We ran r2SCAN on ZrNbWN5 (Pnma, no. 62) and found that its density is 7.25 g/cm³ and its cohesive energy is 6.50 eV/atom.
When K2NbSe3 (C2/m, no. 12) is calculated with r2SCAN+rVV10 (remark: the magnetic order is undecided), the largest atomic moment is 0.81 μB, the magnetisation is 0.07 T, the size of the spin polarisation at Fermi level is 100 % and the lead of parallel spins over the best other order is 3 meV per magnetic atom.
We ran r2SCAN+rVV10 on YB3O6 (C2, no. 5) and found that its magnetic moment is 0.0 μB per atom.
When PtVSbS6 (P-1, no. 2) is calculated with r2SCAN+rVV10, the energy above competing phases is 22 meV/atom.
When RbCeHgO3 (Cmmm) is calculated with r2SCAN, the density is 5.82 g/cm³, the energy above competing phases is 134 meV/atom and the cohesive energy is 4.49 eV/atom.
When D022 TiAl3 is calculated with r2SCAN+DMFT at 600 K with a fixed double counting, the magnetic ions' share of the states at the poorer edge of the gap by DMFT, taken as 0 if there is no gap or a wide band sets it is 0.00 %.
We ran r2SCAN on Mg2Pd3F15 (P-1, no. 2) and found that its volume is 12 Å³ per atom.
We ran r2SCAN+U on Ba2Mn2Fe7GaO16 (Pc, no. 7) and found that its density is 5.15 g/cm³ and its energy above competing phases is 53 meV/atom.